First-principles data

When the (0001) surface of ScAl3C3 (P63/mmc) is calculated with r²SCAN+rVV10, the surface energy is 2.81 J/m².

When Ti16Ru15Sb(210) (Fm-3m) is calculated with DFT-r2SCAN, the surface energy is 2.69 J/m².

When the (01-12) surface of Al3MoO6 (R32) is calculated with r²SCAN+U, the surface energy is 2.10 J/m².

When Ac3Ni4Rh2B6C3(114) (I4/mmm) (no spin) is calculated with DFT-PBEsol, the surface energy is 1.49 J/m².

When MgPtCl4(010) (Cmmm) is calculated with DFT-r2SCAN (remark: perhaps lowered by a distortion), the surface energy is 0.04 J/m².

We ran r²SCAN+U+rVV10 on LaCu2O4(100) (C2/c) (remark: perhaps lowered by a distortion) and found that its surface energy is 1.57 J/m².

We ran DFT-r2SCAN on Y6Ni23(0001) (P3m1) and found that its surface energy is 1.51 J/m².

We ran r²SCAN+rVV10 on Rb4AsBr3(201) (P21) and found that its surface energy is 0.19 J/m².

We ran r²SCAN+rVV10 on CaHf3N4(001) (Pmmm) and found that its surface energy is 1.56 J/m².

When BaMg2N2(01-12) (P-3m1) is calculated with r²SCAN+rVV10, the surface energy is 0.83 J/m².

When the (10-11) surface of Ru2Ir3B3 (P3m1) is calculated with DFT-r2SCAN, the surface energy is 2.33 J/m².

When the (21-30) surface of thallium(I) orthovanadate (Tl3VO4) (P63) is calculated with r²SCAN+rVV10, the surface energy is 0.29 J/m².

When Zn5In4As4Te5(110) (Imm2) is calculated with r²SCAN+rVV10, the surface energy is 0.65 J/m².

When the (11-3) surface of LiLa2BiO6 (P21/c) is calculated with DFT-r2SCAN, the surface energy is 0.96 J/m².

When the (110) surface of CaCu5Al7 (Imm2) is calculated with DFT-r2SCAN, the surface energy is 1.38 J/m².

We ran DFT-r2SCAN on Ag5Ta4O12(331) (F-43m) (remark: perhaps lowered by a distortion) and found that its surface energy is 0.68 J/m².

When the (410) surface of zirconium monosilicide (ZrSi) (Pnma) is calculated with DFT-r2SCAN, the surface energy is 1.56 J/m².

We ran DFT-r2SCAN on SrRhO3(101) (Pnma) and found that its surface energy is 1.25 J/m².

We ran DFT-r2SCAN on Ba9Hf7O21(001) (P4/mmm) and found that its surface energy is 0.54 J/m².

We ran DFT-r2SCAN on Ni4Pd2In2N(001) (P4/mmm) (no spin) and found that its surface energy is 1.33 J/m².

When Ti2InN MAX phase(10-13) is calculated with DFT-r2SCAN, the surface energy is 1.73 J/m².

We ran DFT-r2SCAN on InGaS3(11-20) (P61) and found that its surface energy is 0.44 J/m².

When Ti2IrO6(110) (P42/mnm) is calculated with DFT-r2SCAN, the surface energy is 0.96 J/m².

When the (31-42) surface of Ac3AsS3 (R3c) is calculated with DFT-r2SCAN, the surface energy is 0.80 J/m².

When the (131) surface of NaSn2I3Br2 (Cmcm) is calculated with DFT-r2SCAN (remark: perhaps lowered by a distortion), the surface energy is 0.08 J/m².

We ran vdW-DF-cx on LuTe2(0001) (P-3m1) and found that its surface energy is 0.22 J/m².

We ran r²SCAN+rVV10 on SnSbSe2S2(0001) (P-3m1) and found that its surface energy is 0.12 J/m².

We ran DFT-r2SCAN on V2CdC(0001) (P-3m1) and found that its surface energy is 0.62 J/m².

When the (110) surface of Ca7Mn8Si17O48 (P1) is calculated with r²SCAN+U, the surface energy is 0.78 J/m².

When RuTeSe(110) (P213) is calculated with r²SCAN+rVV10, the surface energy is 1.46 J/m².

When Sc5Pd9ZnSn4(211) (I-4) is calculated with DFT-r2SCAN, the surface energy is 1.35 J/m².

We ran DFT-r2SCAN on the (310) surface of La4Pd6O19 (I23) and found that its surface energy is 1.43 J/m².